First-principles data

We ran HSE06 + transition-state theory with r2SCAN prefactors on interstitial H in amorphous In-Ga-Zn oxide (In:Ga:Zn = 1:2:1) (171-atom sample no. 7) (remark: a learned potential made the glass; the activation energy is too high, to judge by measurements) and found that its Ea(D) of the defect (q = +1, 100–400 °C) is 1.12 eV and its base-10 logarithm of the diffusivity prefactor D0 in cm²/s in the +1 charge state, 100–400 °C is -1.7.
When the formation of [TaF2(OH)3(H2O)] and H2O from [TaF(OH)4(H2O)] and HF in aqueous solution is calculated with DLPNO-CCSD(T)/CBS//B3LYP-D4 plus ωB97M-V/SMD solvation with no outer waters (remark: not checked against measurements, and ωB97M-V/SMD's mean absolute error on binding constants is 8.1 log units), the log K at 25 °C is 8.6.
When H2O adsorbate on Ru/Si-terminated RuSi(110) in the CsCl structure is calculated with RPBE//rev-vdW-DF2 (remark: the same calculation in rev-vdW-DF2 missed its lab check), the energy of adsorption (negative = exothermic) is -0.06 eV.
We ran rev-vdW-DF2 on IrF6 adsorbed on Ir(111) precovered with 11.6 Al per nm² (1.03 nm² cell) (remark: the surface itself rearranges; an adsorbed state may be short-lived; it may split as it lands; the search may have missed a lower arrangement of the layer) and found that its shortest interfacial Ir–Al bond, adsorbate Ir to surface Al is 2.84 Å, its shortest interfacial F–Al bond, adsorbate F to surface Al is 1.73 Å and its longest Ir-F bond length in the adsorbate is 2.22 Å.